{"formula": "AlZr3N", "sg": "Cmcm", "case": "-1% (001) biaxial strain", "xc": "SevenNet-0 (machine-learned potential)", "E_strained − E_unstrained [meV per atom]": 2.156, "avg. in-plane stress (+ = tension) [GPa]": -1.976}
{"formula": "T-lanthanum copper oxide", "sg": "I4/mmm", "case": "+3.6% (110) biaxial strain", "xc": "PET-MAD-S 1.6 (machine-learned potential)", "E_strained − E_unstrained [meV per atom]": 24.34, "avg. in-plane stress (+ = tension) [GPa]": 7.702}
{"formula": "magnesium germanium nitride", "sg": "P3m1", "case": "-0.75% (0001) biaxial strain", "xc": "MACE-MPA-0+D3(BJ) (machine-learned potential)", "E_strained − E_unstrained [meV per atom]": 1.228, "avg. in-plane stress (+ = tension) [GPa]": -2.168}
{"formula": "ordered In0.2Ga0.4Al0.4As", "sg": "Cm", "case": "uniaxially strained by +1% along [010]", "xc": "PET-OMAD-S (machine-learned potential)", "E_strained − E_unstrained [meV per atom]": 0.603, "uniaxial tensile stress (negative in compression) [GPa]": 0.837}
{"formula": "TaNb3O8", "sg": "Cmmm", "case": "+1% uniaxial strain along [001]", "xc": "SevenNet-0 (machine-learned potential)", "E_strained − E_unstrained [meV per atom]": 0.495, "uniaxial tensile stress (negative in compression) [GPa]": 1.236}
{"formula": "Al6Ni", "sg": "R-3m", "case": "(0001) in-plane biaxial strain of -3.6%, no out-of-plane cell relaxation", "xc": "EAM (force field)", "E_strained − E_unstrained [meV per atom]": 28.74, "avg. in-plane stress (+ = tension) [GPa]": -9.728}
{"formula": "epsilon-iron monosilicide", "case": "-2% (111) biaxial strain", "xc": "DFT-PBEsol", "E_strained − E_unstrained [meV per atom]": 14.72, "avg. in-plane stress (+ = tension) [GPa]": -11.02}
{"formula": "ordered Mo0.25W0.75", "sg": "Fm-3m", "case": "-2% (001) biaxial strain", "xc": "DFT-PBEsol", "E_strained − E_unstrained [meV per atom]": 25.66, "avg. in-plane stress (+ = tension) [GPa]": -12.88}
{"formula": "SiO2", "sg": "C2/c", "case": "-0.75% uniaxial strain along [100]", "xc": "PET-OMAD-S+D3(BJ) (machine-learned potential)", "E_strained − E_unstrained [meV per atom]": 0.176, "uniaxial tensile stress (negative in compression) [GPa]": -0.547}
{"formula": "KCuVN2", "sg": "P-4m2", "case": "-1% biaxial strain in the (001) plane", "xc": "SevenNet-0 (machine-learned potential)", "E_strained − E_unstrained [meV per atom]": 1.374, "avg. in-plane stress (+ = tension) [GPa]": -1.490}
{"formula": "zinc monoxide", "case": "(0001) in-plane biaxial strain of +1.5%, no out-of-plane cell relaxation", "xc": "MACE-MPA-0 (machine-learned potential)", "E_strained − E_unstrained [meV per atom]": 5.016, "avg. in-plane stress (+ = tension) [GPa]": 4.145}
{"formula": "ordered SnS0.25Se0.5Te0.25", "sg": "Pmm2", "case": "+1% (001) biaxial strain", "xc": "DFT (LDA)", "E_strained − E_unstrained [meV per atom]": 1.768, "avg. in-plane stress (+ = tension) [GPa]": 1.043}
{"formula": "ordered Cd0.5Zn0.5O", "sg": "P3m1", "case": "+4.5% (0001) biaxial strain", "xc": "DFT-PBEsol", "E_strained − E_unstrained [meV per atom]": 20.28, "avg. in-plane stress (+ = tension) [GPa]": 4.855}
{"formula": "ordered Ba0.5Sr0.5TiO3", "sg": "R3m", "case": "-1% (0001) biaxial strain", "xc": "rigid-ion Morse (force field)", "remark": "doubtful", "E_strained − E_unstrained [meV per atom]": 3.014, "avg. in-plane stress (+ = tension) [GPa]": -3.949}
{"formula": "tungsten(IV) sulfide", "case": "nanosheet, uniaxial strain of +3.2% in the sheet plane, transverse to the shortest primitive vector, no Poisson relaxation", "xc": "DFT-PBE", "E_strained − E_unstrained [meV per atom]": 12.43, "uniaxial stress as force per unit width (positive for tension) [N/m]": 4.188}
{"formula": "LaYAl2O6", "sg": "R32", "case": "-2% uniaxial strain along [0001]", "xc": "DFT (r2SCAN)", "E_strained − E_unstrained [meV per atom]": 5.252, "uniaxial tensile stress (negative in compression) [GPa]": -7.801}
{"formula": "ordered Cd0.5Hg0.5S0.5Te0.5", "sg": "P3m1", "case": "+1.6% (0001) biaxial strain", "xc": "DFT-PBE", "E_strained − E_unstrained [meV per atom]": 3.349, "avg. in-plane stress (+ = tension) [GPa]": 1.034}
{"formula": "ZrHf5N6", "sg": "P-6m2", "case": "-2.4% (11-20) biaxial strain", "xc": "DFT-PBE", "remark": "doubtful", "E_strained − E_unstrained [meV per atom]": 26.49}
{"formula": "ordered Sn0.5Si0.5Ge2Pb", "sg": "Amm2", "case": "+0.75% (010) biaxial strain", "xc": "DFT (LDA)", "E_strained − E_unstrained [meV per atom]": 1.068, "avg. in-plane stress (+ = tension) [GPa]": 0.856}
{"formula": "Ni3Pt", "sg": "Pmmm", "case": "[010] axis strained by +2.4%, remaining dimensions unchanged", "xc": "PET-OMat-S (machine-learned potential)", "E_strained − E_unstrained [meV per atom]": 5.424, "uniaxial tensile stress (negative in compression) [GPa]": 5.934}
{"formula": "AuLa", "sg": "Cmcm", "case": "+0.5% (001) biaxial strain", "xc": "PET-OMat-S (machine-learned potential)", "E_strained − E_unstrained [meV per atom]": 0.358, "avg. in-plane stress (+ = tension) [GPa]": 0.401}
{"formula": "ordered In0.5Ga0.5As0.5Sb0.5", "sg": "Pm", "case": "(010) in-plane biaxial strain of -4.5%, no out-of-plane cell relaxation", "xc": "DFT-PBEsol", "E_strained − E_unstrained [meV per atom]": 50.61, "avg. in-plane stress (+ = tension) [GPa]": -6.862}
{"formula": "ordered Cd0.2Hg0.2Zn0.6Te", "sg": "Cm", "case": "uniaxially strained by +2% along [001]", "xc": "Stillinger-Weber (force field)", "E_strained − E_unstrained [meV per atom]": 1.563, "uniaxial tensile stress (negative in compression) [GPa]": 0.834}
{"formula": "Ge3Si3N8", "sg": "C2", "case": "+2.4% biaxial strain in the (010) plane, other dimensions held", "xc": "SevenNet-l3i5 (machine-learned potential)", "E_strained − E_unstrained [meV per atom]": 17.34, "avg. in-plane stress (+ = tension) [GPa]": 10.47}